Q: What does r2SCAN on r2SCAN+rVV10 geometries give for a surface Ru atom (bonded to O and 9 Ru, and to Cl of the adsorbate; 1.1 Å below the adsorbate-free surface's top heavy atom; one of 5 alike) beside reacted Cl2 (split into 2 × Cl (on Ru)) on Ru(0001), with a quarter layer of O in hcp hollows (2×2) (coverage 0.99 per nm²) (remark: other products may be lower)?
A: The ground-state QTAIM charge of Ru is 0.33 e, the final-state partial charge on Ru from Bader analysis, including the charge of the core hole is 0.01 e and the max–min spread in initial-state Ru 3d5/2 chemical shifts among like atoms is 0.09 eV.